Calculated properties

At the rev-vdW-DF2 level, Al(CH3)ClI adsorbed on Al-terminated Al3Ta(110) shows a shortest bond from adsorbate Al to surface Ta of 2.79 Å, a shortest bond from adsorbate Al to surface Al of 2.95 Å, a shortest bond from adsorbate Cl to surface Al of 2.35 Å, a shortest bond from adsorbate I to surface Al of 2.74 Å, a Al-C bond length within the adsorbate of 1.98 Å and a C-H bond length within the adsorbate of 1.10 Å.